compound & case & theory & remark & minimum adsorbate–surface F–Al distance [Å] \\
\hline
atomic F adsorbed on Al-terminated Al3Ti(110) precovered with 10.7 C per nm² & 1.4 nm² cell & rev-vdW-DF2 & the surface itself rearranges; the layer rearranges into a lower form than its reference; the layer has a lower arrangement that the search missed; may include a further rebuilding of the surface & 1.87 \\